First-principles data

Crystal & Space group & System & Method & Remark & N↑ − N↓ in the atom's Voronoi cell [electrons] \\
\hline
diamond cubic silicon & Fd$\bar{3}$m, no. 227 & substitutional Te impurity (Te$_{Si}$), charge +1, spin 1/2, about Td symmetry, nucleus: Si with 4 Si at 2.36 Å, 5.91 Å from the atom with the most spin, mean of 12 alike & DD-PBE0 on HSE06 geometries & probably depends on the cell's size; sensitive to the k-mesh & 0.003 \\